Compound  Space group  Functional  Result
F4FeSr  C2/c, monoclinic  r²SCAN+U  linear pressure coefficient of E_g 25.8 meV/GPa; computed V(dE_g/dV) -1.90 eV; computed rate of change of the minimum vertical gap with the natural logarithm of volume -0.69 eV; logarithmic derivative of the magnetic moment with respect to volume -0.01; incompressibility K 73.9 GPa
hexagonal Laves phase Os2Pu  -  r2SCAN  R(450 nm) 59 %; R(550 nm) 61 %; R(633 nm) 63 %; R(650 nm) 63 %
La2PdZn3  Pmm2, orthorhombic  r2SCAN  L* value 82; a* 0.00; yellowness (b*) 9; CIE 1976 a,b chroma 9
BrCsI2Mn  I4cm, tetragonal  r²SCAN+U+rVV10  nearest-neighbour Mn–Br distance 2.51 Å; nearest-neighbour Mn–I distance 2.87 Å; nearest-neighbour Cs–I distance 3.82 Å